Relaxed structures from a DFT study of Sn on Zn's site near the interface of amorphous Al2O3 on amorphous InGaZn4O7

They can include metastable forms and reference structures, such as a clean host or a free molecule. Learned potentials proposed many of the starting structures, and made any amorphous part.

A periodic cell (Al52Ga11In11O155SnZn43, charge -1, net moment 1 μB), relaxed in r2SCAN:
273
Lattice="11 0 0 0 11 0 0 0 25.5228" pbc="T T T"
Zn 0.532 1.292 0.072
O 5.609 3.793 0.185
O 8.58 7.704 0.189
Al 10.629 4.563 0.336
Zn 5.085 8.767 0.391
Ga 6.658 0.426 0.478
Zn 10.579 7.851 0.504
In 7.521 5.735 0.637
O 6.995 9.649 0.577
Zn 3.612 4.045 0.736
O 3.248 9.047 0.725
O 3.139 5.99 1.328
O 5.868 7.167 1.291
Zn 8.681 2.195 1.394
O 3.962 1.594 1.526
O 10.482 1.488 1.738
O 6.961 1.175 2.116
O 7.824 3.815 2.071
O 10.882 4.466 2.112
In 7.756 8.394 2.139
O 0.714 7.666 2.172
In 5.836 2.973 2.268
Zn 1.348 5.831 2.323
Zn 2.306 8.814 2.42
O 8.335 6.43 2.513
O 4.172 4.166 2.66
Sn 4.664 6.321 2.717
Zn 10.684 10.849 2.733
Ga 3.059 0.872 2.949
O 1.662 10.609 2.946
O 9.513 9.312 2.995
Zn 0.337 2.766 3.125
In 8.915 4.775 3.642
O 3.709 8.013 3.572
Zn 10.577 7.768 3.732
O 6.938 9.501 3.691
O 2.128 2.286 3.776
O 4.423 0.021 3.854
Zn 6.371 0.574 3.905
O 1.961 5.505 4.307
O 5.709 2.501 4.354
Zn 5.187 9.051 4.465
In 3.334 3.784 4.629
Ga 8.678 9.988 4.643
O 10.31 0.173 4.737
O 10.212 3.348 4.685
Zn 5.808 5.908 4.926
O 9.923 6.314 4.946
O 0.973 8.444 5.003
Zn 1.128 10.407 4.997
Zn 2.6 7.298 5.095
O 7.57 5.042 5.305
O 7.704 0.386 5.401
Zn 4.278 0.598 5.708
In 0.402 4.874 5.679
O 6.492 7.468 5.78
Zn 9.481 1.59 5.888
O 9.051 8.668 5.872
O 4.67 4.661 5.958
Ga 8.243 6.881 5.965
O 2.429 0.216 6.171
In 6.515 3.269 6.152
O 5.001 9.793 6.247
O 1.879 3.583 6.59
O 3.342 7.677 6.83
In 10.853 8.068 6.78
Zn 6.627 10.819 6.936
O 5.411 1.493 7.027
Zn 1.533 1.66 6.978
O 8.244 2.471 7.139
Zn 5.441 8.196 7.318
O 0.634 6.179 7.399
Zn 2.937 9.597 7.371
O 10.737 1.466 7.588
O 8.834 6.896 7.786
O 0.971 9.392 7.82
Zn 4.688 5.15 7.871
O 6.253 4.06 8.164
Zn 2.386 6.832 8.251
O 6.763 9.609 8.439
Zn 9.737 2.887 8.517
Ga 1.993 3.847 8.467
Zn 4.26 1.217 8.572
O 5.602 6.74 8.58
Zn 0.122 10.88 8.674
Zn 7.025 2.382 8.766
O 2.581 2.135 8.885
Zn 7.298 5.636 8.863
Zn 10.271 5.732 8.904
O 3.906 10.325 8.942
O 3.158 5.106 9.089
In 8.379 8.524 9.164
O 8.798 4.491 9.342
O 0.418 4.015 9.385
O 9.549 10.163 9.706
O 5.724 1.433 9.92
O 2.504 7.652 9.947
O 8.596 2.062 10.07
Zn 5.707 10.254 10.089
O 1.194 0.012 10.321
O 10.487 7.131 10.25
O 7.545 7.106 10.445
Zn 5.526 7.3 10.416
In 2.861 9.624 10.671
Ga 8.582 0.393 10.818
In 2.189 1.739 10.985
Ga 8.45 3.702 11.091
Ga 1.121 7.259 11.058
Zn 3.489 5.15 11.151
O 6.63 3.927 11.344
Zn 0.429 4.415 11.343
O 4.787 8.869 11.275
Ga 5.442 2.496 11.379
Zn 10.807 10.005 11.414
O 7.192 10.388 11.352
O 3.748 3.229 11.566
Zn 9.02 6.951 11.714
O 3.531 0.339 11.8
O 9.631 4.955 11.841
O 4.945 6.148 11.961
O 1.205 8.816 12.036
O 1.721 5.766 12.069
O 9.772 0.423 12.213
O 0.737 2.685 12.161
O 9.405 8.64 12.658
Zn 6.491 5.327 12.759
O 8.472 2.672 12.89
Zn 4.733 7.854 12.981
Zn 7.749 9.583 13.011
O 5.66 1.637 13.123
Ga 10.196 1.997 13.118
Al 4.14 0.551 13.407
O 8.012 6.232 13.628
Zn 0.026 8.58 13.676
Zn 9.683 5.298 13.788
O 3.017 7.543 13.894
Zn 4.301 3.296 13.972
Al 2.016 6.079 14.006
Ga 7.119 2.444 14.104
Zn 1.575 2.71 14.136
O 6.334 8.317 14.115
O 2.727 4.444 14.249
O 3.202 1.685 14.272
O 6.177 4.086 14.321
O 0.242 6.68 14.255
O 4.227 10.003 14.333
O 0.203 1.277 14.428
O 10.554 3.758 14.396
O 7.213 10.623 14.607
O 1.238 9.637 14.814
Al 2.858 8.942 14.939
Al 7.571 7.316 14.971
Al 5.782 9.76 15.249
Al 0.371 0.006 15.537
O 7.787 1.893 15.762
O 9.014 7.852 15.864
Al 8.127 0.188 15.967
Al 5.891 4.768 16.041
O 4.361 5.705 16.021
O 1.856 6.027 16.024
O 9.719 10.441 15.955
O 4.582 3.249 16.144
Al 10.761 3.784 16.114
Al 2.986 4.423 16.143
Al 0.22 6.714 16.078
O 1.496 3.257 16.268
O 6.854 6.362 16.256
O 5.324 0.171 16.55
O 10.104 5.435 16.597
O 3.174 8.459 16.597
O 6.308 8.892 16.708
O 0.935 0.501 17.05
O 7.381 4.146 16.966
Al 9.734 8.984 16.965
Al 4.825 1.787 17.097
O 0.335 8.216 17.067
O 9.85 2.856 17.231
Al 3.466 6.503 17.386
Al 1.615 1.98 17.521
Al 7.949 2.538 17.521
Al 8.498 5.407 17.498
O 7.731 0 17.713
Al 6.395 7.464 17.805
Al 1.92 8.702 17.843
O 3.07 4.723 17.936
O 3.282 1.538 17.958
Al 6.065 10.249 17.975
O 6.147 2.334 18.213
O 4.979 6.592 18.451
O 7.744 6.601 18.594
O 2.375 7.208 18.609
O 9.49 9.438 18.671
O 1.077 2.918 18.92
O 2.218 10.066 18.891
O 8.778 1.896 19.085
Al 10.18 3.081 19.084
O 9.139 4.572 19.053
O 6.008 8.825 19.096
Al 8.934 0.137 19.226
O 5.086 0.132 19.328
Al 3.327 0.376 19.31
Al 2.47 4.161 19.464
Al 5.688 3.081 19.728
O 6.412 4.674 20.046
O 3.883 3.081 20.113
O 1.114 5.276 20.062
Al 8.178 5.609 20.134
Al 5.162 5.921 20.074
Al 10.005 8.5 20.063
O 0.729 8.429 20.172
O 10.688 0.263 20.29
Al 1.992 6.952 20.314
O 9.368 6.967 20.452
Al 1.191 10.162 20.479
O 7.759 10.807 20.541
O 3.544 5.57 20.639
Al 5.028 8.631 20.552
Al 6.112 0.336 20.868
O 2.482 0.412 20.889
O 10.492 3.054 20.925
O 3.305 8.306 20.939
O 5.828 2.046 21.162
O 5.792 7.137 21.227
Al 0.536 4.371 21.436
O 9.496 9.169 21.635
O 5.278 9.977 21.633
Al 10.721 1.466 21.67
Al 4.184 2.618 21.866
O 8.346 5.526 21.992
O 2.157 3.765 22.068
O 1.798 6.652 22.122
Al 9.041 7.268 22.176
Al 8.409 10.479 22.215
O 0.941 10.049 22.424
O 9.216 1.127 22.517
Al 3.231 5.306 22.475
Al 2.293 0.335 22.73
Al 2.899 8.102 22.682
O 4.664 4.083 22.801
O 6.828 0.299 22.933
O 3.883 1.224 22.939
O 1.014 1.669 22.93
O 10.741 4.827 22.957
O 7.647 7.865 23.019
Al 5.972 7.193 23.093
Al 8.912 4.552 23.316
O 4.147 6.833 23.252
O 10.425 7.495 23.278
O 7.499 3.356 23.353
Al 10.593 9.296 23.423
O 3.301 9.777 23.414
Al 5.093 10.46 23.366
Al 7.862 1.647 23.525
Al 0.779 6.364 23.714
Al 1.65 3.334 23.835
O 8.937 9.928 23.893
Al 5.978 4.168 24.006
O 2.232 5.148 24.062
O 5.776 8.82 24.068
O 6.469 5.836 24.196
O 1.932 7.852 24.218
Al 7.728 8.812 24.565
O 3.003 2.859 24.904
O 2.138 0.347 25.045
O 5.098 0.322 25.009
Al 2.104 9.515 24.967
O 0.359 3.162 25.087
O 9.02 4.675 25.095
Zn 3.178 6.635 25.093
O 0.282 9.518 25.121
O 8.001 1.429 25.24
Al 3.637 1.292 25.326
O 0.297 6.11 25.45

A periodic cell (Al52Ga11In11O155SnZn43, charge +2), relaxed in r2SCAN:
273
Lattice="11 0 0 0 11 0 0 0 25.5228" pbc="T T T"
O 2.189 0.216 0.128
Al 3.603 1.264 0.091
Zn 3.555 4.182 0.064
Zn 0.529 1.217 0.211
O 5.495 3.844 0.184
O 8.591 7.749 0.185
Al 10.653 4.506 0.304
Zn 10.611 7.862 0.433
Zn 5.125 8.99 0.363
Ga 6.691 0.518 0.49
In 7.604 5.806 0.637
O 7.042 9.74 0.57
O 3.266 8.699 0.782
O 3.035 5.706 1.262
O 5.897 7.297 1.318
Zn 8.652 2.275 1.446
O 3.947 1.896 1.709
O 10.437 1.539 1.849
O 6.883 1.328 2.123
O 7.761 3.912 2.07
O 10.82 4.456 2.101
In 7.835 8.486 2.106
O 0.739 7.681 2.16
In 5.73 3.154 2.283
Zn 1.234 5.818 2.322
Sn 4.401 6.618 2.359
O 8.344 6.509 2.543
Zn 2.227 8.927 2.529
Zn 10.747 10.924 2.869
O 9.553 9.39 2.994
Ga 3.047 0.965 3.078
O 1.687 10.687 3.052
Zn 0.331 2.807 3.155
O 4.94 5.002 3.319
In 8.897 4.813 3.643
O 3.765 7.97 3.64
O 6.954 9.572 3.622
Zn 10.532 7.796 3.706
O 4.42 0 3.824
Zn 6.306 0.611 3.843
O 2.156 2.454 3.789
O 1.975 5.507 4.289
O 5.428 2.608 4.359
Zn 5.341 8.991 4.53
Ga 8.638 10.055 4.617
O 10.204 3.391 4.701
O 10.275 0.192 4.829
In 3.364 3.828 4.761
O 9.922 6.309 4.938
Zn 5.764 5.762 4.989
O 0.931 8.398 4.976
Zn 2.538 7.28 5.143
O 7.627 0.46 5.335
O 7.571 5.019 5.333
Zn 0.972 10.339 5.371
O 6.384 7.437 5.587
Zn 4.303 0.547 5.702
In 0.396 4.888 5.671
O 8.972 8.65 5.749
Zn 9.473 1.631 5.922
Ga 8.168 6.894 5.917
O 4.62 4.686 6.116
O 2.465 0.287 6.176
In 6.466 3.228 6.195
O 5.059 9.791 6.245
O 1.868 3.634 6.599
O 3.308 7.745 6.825
In 10.726 8.001 6.764
Zn 6.659 10.848 6.946
O 5.397 1.489 7.016
Zn 1.567 1.692 7.037
O 8.209 2.449 7.146
Zn 5.424 8.211 7.322
O 0.615 6.174 7.379
Zn 2.882 9.625 7.409
O 0.803 9.596 7.453
O 10.748 1.54 7.579
O 8.839 6.971 7.723
Zn 4.701 5.117 8.023
O 6.265 4.041 8.201
Zn 2.393 6.81 8.216
O 6.78 9.595 8.408
Zn 9.738 2.897 8.545
Ga 1.99 3.875 8.492
O 5.63 6.756 8.545
Zn 4.266 1.219 8.587
Zn 0.086 10.922 8.663
Zn 7.04 2.378 8.818
O 2.587 2.159 8.857
Zn 7.306 5.628 8.894
Zn 10.261 5.735 8.939
O 3.885 10.329 8.924
O 3.124 5.152 9.126
O 8.802 4.485 9.325
In 8.372 8.544 9.253
O 0.41 4.041 9.38
O 9.565 10.184 9.679
O 2.336 7.782 9.811
O 5.732 1.396 9.926
O 8.603 2.058 10.073
Zn 5.704 10.238 10.077
O 10.43 7.182 10.213
O 1.196 0.008 10.267
O 7.543 7.058 10.433
Zn 5.537 7.278 10.412
In 2.862 9.627 10.692
Ga 8.588 0.387 10.822
In 2.183 1.725 10.978
Ga 1.076 7.288 11.028
Ga 8.446 3.689 11.114
Zn 3.471 5.117 11.239
O 4.775 8.843 11.241
O 6.62 3.918 11.315
O 7.248 10.271 11.275
Ga 5.435 2.48 11.382
Zn 0.433 4.407 11.36
Zn 10.821 10.028 11.433
O 3.732 3.197 11.486
O 3.531 0.331 11.79
O 9.633 4.953 11.821
Zn 8.998 6.936 11.751
O 4.949 6.138 11.941
O 1.707 5.791 12.013
O 1.21 8.825 12.031
O 0.737 2.674 12.141
O 9.771 0.43 12.21
O 9.42 8.641 12.63
Zn 6.478 5.301 12.763
O 8.463 2.657 12.865
Zn 4.739 7.84 12.982
Zn 7.759 9.564 13.013
O 5.669 1.611 13.101
Ga 10.198 2.003 13.137
Al 4.15 0.523 13.402
O 8.012 6.217 13.601
Zn 0.025 8.569 13.681
Zn 9.677 5.269 13.786
O 3.013 7.519 13.862
Zn 4.323 3.262 14.042
Al 2.006 6.065 14.008
Ga 7.125 2.42 14.099
Zn 1.595 2.674 14.131
O 6.345 8.293 14.1
O 2.732 4.424 14.202
O 0.221 6.652 14.21
O 3.222 1.659 14.271
O 6.189 4.065 14.317
O 4.234 9.966 14.311
O 0.236 1.232 14.394
O 10.522 3.703 14.373
O 7.213 10.606 14.588
O 1.244 9.601 14.827
Al 2.866 8.904 14.93
Al 7.579 7.29 14.965
Al 5.788 9.732 15.238
Al 0.376 10.981 15.536
O 7.801 1.868 15.745
O 9.047 7.811 15.832
O 9.721 10.408 15.942
Al 8.133 0.16 15.953
Al 5.897 4.749 16.045
O 4.361 5.685 16.006
O 1.822 5.989 15.972
Al 0.182 6.688 16.039
O 4.591 3.235 16.137
Al 10.75 3.751 16.093
Al 2.964 4.427 16.124
O 1.492 3.243 16.239
O 6.863 6.337 16.248
O 5.324 0.138 16.531
O 10.088 5.395 16.562
O 3.195 8.391 16.578
O 6.338 8.863 16.696
O 0.914 0.499 17.049
O 7.382 4.118 16.976
Al 9.739 8.95 16.954
Al 4.834 1.762 17.076
O 0.332 8.164 17.058
O 9.853 2.828 17.227
Al 3.517 6.477 17.399
Al 1.61 1.973 17.496
Al 7.959 2.503 17.51
Al 8.509 5.372 17.497
O 7.729 10.985 17.705
Al 6.417 7.436 17.805
Al 1.923 8.621 17.805
O 3.281 1.528 17.924
O 3.071 4.705 17.919
Al 6.069 10.213 17.95
O 6.155 2.301 18.195
O 5.017 6.543 18.457
O 7.774 6.584 18.586
O 2.42 7.17 18.619
O 9.477 9.403 18.662
O 2.21 10.001 18.823
O 1.085 2.902 18.908
O 8.788 1.868 19.088
Al 10.187 3.055 19.075
O 9.16 4.551 19.061
O 5.994 8.8 19.095
Al 8.927 0.105 19.213
Al 3.312 0.318 19.215
O 5.07 0.099 19.288
Al 2.472 4.123 19.437
Al 5.726 3.084 19.695
O 3.922 3.097 20.119
O 6.438 4.672 20.064
O 1.138 5.253 20.063
Al 8.187 5.586 20.132
Al 5.178 5.912 20.098
O 0.72 8.36 20.134
Al 9.994 8.465 20.053
O 10.687 0.207 20.278
Al 2.004 6.916 20.316
Al 1.192 10.092 20.397
O 9.351 6.947 20.477
O 7.752 10.784 20.55
Al 5.022 8.628 20.567
O 3.56 5.578 20.677
Al 6.092 0.316 20.787
O 2.46 0.381 20.777
O 10.52 3.023 20.934
O 3.284 8.325 20.97
O 5.904 2.035 21.12
O 5.778 7.139 21.259
Al 0.543 4.36 21.428
Al 10.726 1.416 21.632
O 9.516 9.155 21.645
O 5.293 9.984 21.642
Al 4.288 2.59 21.838
O 8.347 5.511 22.021
O 2.132 3.742 22.094
O 1.797 6.601 22.162
Al 9.02 7.256 22.191
Al 8.406 10.476 22.214
O 1.037 9.911 22.342
O 9.227 1.123 22.509
Al 3.236 5.289 22.486
Al 2.369 0.256 22.556
Al 2.828 8.141 22.691
O 3.974 1.114 22.777
O 4.686 4.059 22.83
O 1.055 1.514 22.916
O 6.837 0.307 23.036
O 10.771 4.785 22.987
O 7.635 7.877 23.036
Al 5.95 7.237 23.119
Al 8.941 4.533 23.314
O 4.125 6.878 23.295
O 10.407 7.462 23.305
O 7.514 3.357 23.386
Al 10.618 9.274 23.357
Al 5.088 10.566 23.358
Al 7.901 1.647 23.545
O 3.262 9.831 23.533
Al 0.769 6.332 23.717
Al 1.599 3.137 23.754
O 8.974 9.937 23.879
Al 6.023 4.196 24.003
O 2.336 5.074 24.139
O 5.781 8.886 24.075
O 1.867 7.863 24.224
O 6.457 5.873 24.262
Al 7.734 8.87 24.542
O 2.969 2.606 24.747
O 5.041 0.325 25.145
O 0.369 3.067 25.089
O 9.039 4.668 25.099
Zn 3.157 6.763 25.106
Al 2.102 9.499 25.056
O 0.283 9.559 25.08
O 8.051 1.491 25.276
O 0.325 6.072 25.466

A periodic cell (Al52Ga11In11O155SnZn43), relaxed in r2SCAN:
273
Lattice="11 0 0 0 11 0 0 0 25.5228" pbc="T T T"
Zn 0.519 1.304 0.083
O 5.631 3.849 0.207
O 8.566 7.72 0.196
Al 10.628 4.577 0.348
Zn 5.08 8.792 0.389
Ga 6.656 0.446 0.486
Zn 10.567 7.876 0.497
In 7.509 5.753 0.637
O 6.987 9.67 0.586
Zn 3.624 4.107 0.709
O 3.241 9.039 0.736
O 3.129 6.023 1.334
O 5.861 7.187 1.305
Zn 8.677 2.212 1.405
O 3.979 1.615 1.581
O 10.479 1.516 1.768
O 6.95 1.191 2.133
O 7.828 3.816 2.111
O 10.876 4.485 2.13
In 7.743 8.407 2.136
O 0.689 7.695 2.191
In 5.828 2.991 2.269
Zn 1.333 5.866 2.297
Zn 2.289 8.833 2.424
O 8.327 6.445 2.525
O 4.178 4.206 2.65
Sn 4.652 6.349 2.722
Zn 10.679 10.866 2.737
Ga 3.047 0.884 2.98
O 9.495 9.345 2.982
O 1.651 10.626 2.98
Zn 0.339 2.788 3.134
O 3.691 8.03 3.585
In 8.917 4.795 3.652
O 6.915 9.508 3.692
O 2.129 2.312 3.801
Zn 10.547 7.798 3.75
O 4.404 0.029 3.886
Zn 6.338 0.592 3.908
O 1.969 5.513 4.304
O 5.65 2.532 4.366
Zn 5.168 9.067 4.469
In 3.361 3.802 4.604
Ga 8.647 10.009 4.622
O 10.289 0.192 4.746
O 10.226 3.376 4.704
Zn 5.803 5.93 4.934
O 9.932 6.304 4.96
O 0.95 8.441 5.027
Zn 1.095 10.401 5.026
Zn 2.587 7.317 5.101
O 7.566 5.054 5.318
O 7.676 0.4 5.399
Zn 4.259 0.585 5.743
In 0.422 4.892 5.664
O 6.488 7.464 5.823
O 9.054 8.656 5.79
Zn 9.463 1.587 5.905
O 4.651 4.679 5.963
Ga 8.238 6.892 5.977
O 2.406 0.222 6.186
In 6.493 3.281 6.159
O 4.992 9.789 6.258
O 1.851 3.593 6.596
O 3.323 7.687 6.841
In 10.811 8.052 6.799
Zn 6.613 10.815 6.939
O 5.398 1.495 7.041
Zn 1.516 1.668 6.989
O 8.226 2.484 7.136
Zn 5.426 8.203 7.341
O 0.631 6.162 7.394
Zn 2.897 9.594 7.394
O 10.718 1.482 7.594
O 8.918 6.99 7.777
O 0.925 9.406 7.801
Zn 4.663 5.157 7.875
O 6.219 4.053 8.172
Zn 2.37 6.834 8.256
O 6.752 9.607 8.443
Zn 9.716 2.895 8.529
Ga 1.969 3.856 8.472
Zn 4.241 1.222 8.589
O 5.586 6.736 8.596
Zn 0.106 10.893 8.682
Zn 7.001 2.377 8.766
O 2.555 2.139 8.87
Zn 7.237 5.609 8.941
Zn 10.25 5.749 8.921
O 3.883 10.329 8.944
O 3.132 5.114 9.086
In 8.361 8.54 9.214
O 8.775 4.508 9.333
O 0.389 4.024 9.379
O 9.537 10.18 9.703
O 5.71 1.429 9.929
O 2.474 7.672 9.939
O 8.572 2.073 10.065
Zn 5.689 10.263 10.097
O 1.181 0.021 10.32
O 10.468 7.145 10.263
Zn 5.499 7.31 10.429
O 7.528 7.094 10.451
In 2.846 9.631 10.686
Ga 8.57 0.406 10.823
In 2.174 1.744 10.988
Ga 8.431 3.703 11.101
Ga 1.104 7.274 11.068
Zn 3.471 5.153 11.171
O 6.609 3.947 11.327
Zn 0.414 4.423 11.348
O 4.773 8.878 11.282
O 7.201 10.359 11.331
Ga 5.421 2.51 11.38
Zn 10.795 10.023 11.433
O 3.721 3.229 11.514
Zn 9.002 6.956 11.738
O 3.522 0.347 11.798
O 9.614 4.956 11.837
O 4.929 6.156 11.966
O 1.196 8.832 12.041
O 1.706 5.773 12.059
O 9.761 0.448 12.21
O 0.725 2.696 12.156
O 9.4 8.66 12.649
Zn 6.473 5.332 12.77
O 8.45 2.676 12.877
Zn 4.726 7.862 12.998
Zn 7.74 9.594 13.021
O 5.647 1.651 13.116
Ga 10.184 2.018 13.131
Al 4.133 0.553 13.408
O 8.004 6.245 13.618
Zn 0.013 8.589 13.686
Zn 9.67 5.297 13.793
O 3.002 7.548 13.889
Zn 4.304 3.291 14.032
Al 2.003 6.083 14.018
Ga 7.11 2.45 14.109
Zn 1.572 2.71 14.142
O 6.335 8.331 14.116
O 2.72 4.445 14.24
O 0.22 6.681 14.238
O 3.197 1.686 14.273
O 6.174 4.095 14.329
O 4.222 10.004 14.334
O 0.207 1.27 14.413
O 10.52 3.742 14.395
O 7.202 10.646 14.603
O 1.23 9.637 14.822
Al 2.851 8.942 14.945
Al 7.569 7.325 14.976
Al 5.778 9.774 15.256
Al 0.362 0.01 15.54
O 7.784 1.907 15.76
O 9.031 7.848 15.853
Al 8.121 0.201 15.969
O 4.346 5.713 16.02
O 1.827 6.029 16.003
O 9.708 10.443 15.951
Al 10.744 3.783 16.115
Al 2.961 4.443 16.145
Al 5.884 4.784 16.053
Al 0.189 6.725 16.067
O 4.575 3.259 16.151
O 1.482 3.264 16.262
O 6.838 6.377 16.252
O 5.317 0.179 16.553
O 10.09 5.433 16.589
O 3.171 8.451 16.601
O 6.333 8.909 16.709
O 7.374 4.157 16.978
Al 9.727 8.99 16.97
O 0.917 0.516 17.052
Al 4.818 1.797 17.106
O 0.326 8.217 17.071
O 9.838 2.861 17.242
Al 3.475 6.515 17.398
Al 1.602 1.991 17.523
Al 7.941 2.542 17.532
Al 8.503 5.405 17.515
O 7.727 0.032 17.718
Al 6.397 7.475 17.809
Al 1.911 8.697 17.845
O 3.054 4.739 17.934
O 3.272 1.55 17.957
Al 6.066 10.263 17.98
O 6.139 2.348 18.218
O 4.986 6.593 18.453
O 7.75 6.614 18.591
O 2.377 7.212 18.619
O 9.477 9.451 18.674
O 1.07 2.932 18.92
O 2.211 10.069 18.88
O 8.769 1.915 19.105
Al 10.175 3.091 19.099
O 9.143 4.587 19.069
O 5.993 8.836 19.095
Al 8.931 0.154 19.237
O 5.08 0.146 19.327
Al 3.319 0.378 19.297
Al 2.459 4.17 19.461
Al 5.688 3.104 19.731
O 3.881 3.11 20.116
O 6.414 4.696 20.058
O 1.114 5.283 20.08
Al 8.175 5.624 20.145
Al 5.16 5.94 20.086
Al 9.993 8.516 20.069
O 0.72 8.435 20.168
O 10.68 0.274 20.294
Al 1.99 6.96 20.325
O 9.351 6.988 20.464
Al 1.183 10.167 20.467
O 7.751 10.818 20.55
Al 5.017 8.655 20.559
O 3.543 5.596 20.655
O 2.467 0.428 20.869
Al 6.104 0.357 20.865
O 10.502 3.061 20.942
O 3.292 8.333 20.951
O 5.829 2.067 21.163
O 5.784 7.163 21.234
Al 0.541 4.38 21.457
O 9.499 9.188 21.65
O 5.268 10.004 21.639
Al 10.724 1.47 21.684
Al 4.187 2.641 21.867
O 8.348 5.54 22.008
O 2.161 3.776 22.093
O 1.792 6.665 22.138
Al 9.034 7.282 22.189
Al 8.4 10.494 22.224
O 0.944 10.056 22.416
O 9.216 1.139 22.53
Al 3.23 5.328 22.488
Al 2.303 0.345 22.693
Al 2.881 8.131 22.691
O 4.665 4.103 22.813
O 3.887 1.229 22.916
O 6.822 0.322 22.951
O 1.024 1.664 22.954
O 10.744 4.837 22.98
O 7.638 7.891 23.022
Al 5.963 7.224 23.096
Al 8.917 4.566 23.329
O 4.139 6.865 23.264
O 10.416 7.507 23.298
O 7.501 3.373 23.37
Al 10.587 9.313 23.418
O 3.284 9.812 23.435
Al 5.081 10.507 23.37
Al 7.863 1.664 23.537
Al 0.778 6.379 23.73
Al 1.666 3.341 23.855
O 8.932 9.947 23.903
Al 5.984 4.195 24.008
O 2.241 5.164 24.088
O 5.768 8.854 24.073
O 6.464 5.867 24.201
O 1.917 7.878 24.229
Al 7.718 8.835 24.567
O 3.025 2.867 24.924
O 5.088 0.356 25.028
Al 2.094 9.542 24.984
O 0.372 3.176 25.111
O 9.017 4.686 25.115
Zn 3.183 6.681 25.098
O 0.271 9.546 25.125
O 2.137 0.36 25.157
O 8.002 1.449 25.257
Al 3.627 1.304 25.394
O 0.299 6.128 25.476
